Computed values

crystal & space group & system & theory & remark & result \\
\hline
SiH$_{3}$N(CH$_{3}$)$_{2}$(a) → SiH$_{2}$N(CH$_{3}$)$_{2}$(a) + H(a) on Si-terminated t-MoSi$_{2}$(112) predosed to a coverage of 5.6 I atoms/nm² & - & surface cell area 1.24 nm² & optB88-vdW//rev-vdW-DF2 & the same calculation in rev-vdW-DF2 missed its lab check on clean surfaces' barriers; the surface itself rearranges; the layer rearranges into a higher form than its reference, and a lower one may exist; the search may have missed a lower arrangement of the layer; it binds differently on the clean surface & coverage-induced shift of the transition-state energy from its clean-surface value, both relative to the gas phase 1.01 eV \\
amorphous oxide of Ga and Zn in the atomic ratio 1:1 & - & O atom (bonded to 2 Ga and 1 Zn; 3.30 Å from the defect) at interstitial H (charge -1; as H on metal; nearest metals Ga at 1.6 Å, Ga at 2.5 Å, Zn at 2.7 Å, Ga at 2.8 Å and Zn at 3.0 Å) & LAK on r²SCAN geometries & such values missed their lab check; a learned potential made the glass; usually not the lowest form at this charge; includes a lasting rearrangement of the glass & ¹⁷O C_Q 4.25 MHz \\
4H-SiC & P63mc & Ag on Si's site, 4H polytype, charge -2, spin 1/2, on the hexagonal site of Si, about C1 symmetry, nucleus: Si with 4 C at 1.84 to 1.90 Å, 1.84 Å from the atom with the most spin & DD-PBE0 on HSE06 geometries & rough, as it's sensitive to the k-mesh; the isotropic part lacks core polarization & ²⁹Si isotropic hyperfine coupling constant 19.4 MHz; ²⁹Si dipolar hyperfine coupling T (A∥ = a$_{iso}$ + 2T) -0.74 MHz \\
amorphous Al$_{2}$O$_{3}$ layer between (110)-oriented molybdenum electrodes with an additional 6.2 oxygen atoms per square nanometre & - & interstitial O (1.1 Å outside the electrode's outer plane; nearest its centre are O at 0.0 Å, Al at 1.9 Å and Mo at 2.1 Å) in a stack & PBEsol on r²SCAN geometries & atoms' shifts narrowly missed their lab check; one small model of the interface; the stack has a lower, rebuilt form & defect-induced initial-state Al 2p core-level shift for one atom 1.9 Å from the defect center 0.09 eV; defect-induced initial-state Mo 3d binding-energy shift for one atom 2.1 Å from the defect center (lower-valued of 2 site types at that distance) 0.06 eV; defect-induced Mo 3d BE shift without final-state effects (one atom 2.1 Å from the defect center, higher signed value of the 2 site types there) 0.14 eV; defect-induced initial-state Mo 3d core-level shift for one atom 2.2 Å from the defect center 0.19 eV; defect-induced initial-state O 1s core-level shift for one atom 2.5 Å from the defect center 0.10 eV; defect-induced initial-state O 1s core-level shift for one atom 2.6 Å from the defect center -0.09 eV \\
dinickel silicide & Pnma & Zr diffusion by exchange with a vacancy, substitutional on the Ni site, paired with a Ni vacancy, b < a < c setting, chemical potentials limited by the elemental phases or spontaneous vacancy formation, competing compounds neglected & r2SCAN & this method missed its lab check; an upper bound; diffusion in real samples may be far faster & E$_{a}$ for diffusion, equilibrium c$_{v}$, Ni-rich 2.53 eV; E$_{a}$ for diffusion, equilibrium c$_{v}$, Si-rich 1.74 eV \\
Co(CH$_{2}$CCH$_{2}$)(CO)* fragmentation step giving Co(CO)* + CH$_{2}$CCH$_{2}$* on an Co(0001) slab & - & - & harmonic transition-state theory on RPBE//rev-vdW-DF2 & a ligand is bound by another atom than usual; the program warned about an electronic state; the saddle has no imaginary mode on a rigid slab & log10 k$_{b}$ (s⁻¹ per site, unit coverages) at 300 °C 12.0 \\
clean Ta(110) & - & C atom (in C4O4W; bonded to O and W, and to 3 Ta of the surface; C-O 1.43 Å, C-W 2.15 Å, C-surface Ta 2.21 to 2.45 Å) of the adsorbed product of the step W(CO)5* → W(CO)4* + CO* (earlier: W(CO)6 dissociates at its bond to CO), adsorbate coverage of 0.81 per nm² & r²SCAN ΔSCF on r²SCAN+rVV10 geometries & its lab check passed, but had no case like this; the product may have lower forms & C 1s binding energy (referenced to the Fermi level, calibrated to one measured line) 284.08 eV \\
copper & Fm$\bar{3}$m & cleavage along a (100) plane decorated with F interstitials, Γ_F = 3.92 nm⁻² (1 per 4 primitive 2D cells), cell charge q = 0, cleavage between atomic planes spaced by 1.79 Å, pre-cleavage state with F in the host & r2SCAN & - & net Bader charge of fluorine -0.76 e; closest F-Cu contact 1.939 Å; elongation along the sheet normal 0.64 Å \\
gas-phase ligand exchange Ta(N(CH3)2)5 + AlH(CH3)2 → TaH(N(CH3)2)4 + Al(N(CH3)2)(CH3)2 & - & - & ωB97M-V//ωB97X-D3(BJ) & - & Eckart κ(T) for the highest transition state at T = 100 °C 1; Eckart κ(T) for the highest transition state at T = 200 °C 1; Eckart κ(T) for the highest transition state at T = 300 °C 1; Eckart κ(T) for the highest transition state at T = 400 °C 1 \\
indium(III) phosphide & - & $\mathrm{Si_{P}}$, Q = 0, S = 1/2, point group ~Cs & HSE06 & sensitive to the k-mesh & net unpaired spin on all indium atoms combined 0.14 electrons; net unpaired spin on all phosphorus atoms combined 0.58 electrons; net unpaired spin on all silicon atoms combined 0.28 electrons \\
amorphous In-Ga oxide (In:Ga = 1:2) & - & Ga atom (bonded to 5 O at 1.86 to 2.14 Å), defect-free, quenched sample 5 & LAK on r²SCAN geometries & such values missed their lab check; a learned potential made the glass; the sign means little, as η is near 1 & gallium-71 quadrupolar coupling C_Q 21.0 MHz \\
amorphous InGaZnO_x (In/Ga/Zn molar ratio 3/2/1) & - & O atom (of a hydroxyl; neighbours In at 2.14 Å (which has 5 O), In at 2.20 Å (6 O); H at 1.001 Å; 1.0 Å from the defect) at interstitial H (charge -1; as a hydroxyl; nearest metals Ga at 2.3 Å, In at 2.3 Å, In at 2.6 Å, In at 2.9 Å and Ga at 2.9 Å) & HSE06 on r²SCAN geometries & such values missed their lab check; a learned potential made the glass; it may ionize in a larger cell; metals trap two of the electrons, and in HSE06 such forms are almost never as stable as charge +1 & ¹⁷O C_Q 5.36 MHz; quadrupolar asymmetry 0.21 \\